crystal	space group	case	method	remark	result
diffusion of subsurface O toward the Al/Co-terminated CoAl(110) surface	-	the most weakly bound atom of an adsorbed layer of 10.3 O atoms/nm² (7 per cell), with the others left on the surface, from its most stable site up to 2.15 Å deep to that on the surface	BEEF-vdW on rescaled rev-vdW-DF2 geometries	not checked against measurements; metastable, as a structure with another adatom moved lies lower; magnetic, but relaxed without spin	E_a (overall, without ZPE) 0.00 eV
nickel monosilicide	Pnma, #62	point defect P_i, P takes a site of Ni and pushes that atom out, under 1 bar of P2, if no compound forms	RPBE on rescaled r2SCAN geometries	not checked against measurements	log₁₀ c_eq (dissolved P atoms per host atom, T = 100 °C) -30.8; log₁₀ c_eq (dissolved P atoms per host atom, T = 400 °C) -19.3; log₁₀ c_eq (dissolved P atoms per host atom, T = 800 °C) -13.9
molecular O2 trapped interstitially in an amorphous In/Ga/Zn oxide, In:Ga:Zn = 2:1:3	-	mean over sites beside voids	HISS	a learned potential made the glass; not checked against measurements, and a related check on crystals missed	E_CBM - E(0/2-) 1.16 eV; E_CBM - E(0/1-) 1.24 eV; E_CBM - E(1-/2-) 1.05 eV
Cr dopant on the Al sublattice at the (11-20)-plane 180° domain wall in wurtzite AlN	-	the armchair inversion boundary, charge 0, one defect per 107 Å² of wall	r2SCAN+rVV10	-	minimum Cr bond length at the lowest-energy domain-wall site 1.94 Å; Bader partial charge of the chromium atom at its most favorable site at the domain wall 1.59 e; magnetic moment of Cr (at its best place at the wall) 2.61 μB; shortest Cr bond length in the preferred domain 1.95 Å; Bader charge of Cr in its preferred domain 1.59 e; magnetic moment of Cr (in its preferred domain) 2.60 μB
copper dialuminide	I4/mcm, #140	substitutional-interstitial Ti-F pair (Ti on the Al site), θ phase structure, 96-site supercell	r2SCAN	not checked against measurements; the interaction reaches far, so further shells and periodic images may matter	binding energy of the lowest-energy configuration found (positive = attractive) 0.184 eV
gaseous ScCl3(OMe2)	-	name: trichloro(dimethyl ether)scandium	ωB97M-V//ωB97X-D3(BJ)	not checked against measurements	first vertical ionization energy 10.90 eV; adiabatic IE 9.96 eV; AEA 0.69 eV; anion vertical detachment energy 1.42 eV
CH2CCH* → CH2* + CHC* on Si-terminated NiSi2(111)	-	-	optB88-vdW//rev-vdW-DF2	not checked against measurements	energy change of the surface reaction, each species adsorbed on its own 1.07 eV
zb-AlN:Lu with Lu on 4.17% of cation sites	-	stress-free, one quasi-random Al46Lu2N48 cell	HSE06 on r2SCAN+rVV10 geometries	not checked against measurements	VBM relative to wurtzite, aligned at the anions -0.10 eV; conduction band minimum relative to that of the wurtzite phase, anion-aligned -1.09 eV
Al-doped Cu Σ5 (210)[001] symmetric tilt grain boundary (fcc)	-	one solute atom per 0.86 nm²	PBEsol	only its sign in r2SCAN was checked against measurements	free-surface minus interface segregation energy per solute atom (Rice-Wang, negative = embrittling), with the solute at its as-cleaved surface site 0.15 eV
the aqueous cleavage of the Si-N bond of Si(SiH3)(NH2)2-NHSiH3 (a cluster model of silicon-rich nitride) by acid hydrolysis with H3O⁺	-	3 further explicit waters, etchant at 1 mol/L, associative path	ωB97M-V/C-PCM//B3LYP-D4	this method missed its lab check; in ωB97M-V/SMD it lies below a neighboring minimum, so is no barrier from that side	G_rel of the 2nd TS (H transfer, 25 °C, reference: reactants at infinite separation) -5.5 kJ mol⁻¹; G(TS3, H transfer) − G(isolated reactants) at 25 °C 4.1 kJ mol⁻¹
silicon	-	As_Si-V_Si associate, charge 0, spin 1/2, about Cs symmetry, nucleus: Si with 4 Si at 2.36 Å, 5.92 Å from the atom with the most spin, mean of 2 alike	DD-PBE0 on HSE06 geometries	the isotropic part lacks core polarization	isotropic HFCC of ²⁹Si -11.6 MHz; ²⁹Si anisotropic HFCC A_aniso (A∥ = A_iso + 2A_aniso) -1.97 MHz
Ga/Nb co-doped tetragonal ZrO2 (P42/nmc) with 3.12% Ga and 3.12% Nb on the cation sites	-	stress-free, one quasi-random Zr30GaNbO64 cell	r2SCAN+rVV10	not checked against measurements	mean high-frequency relative permittivity 5.11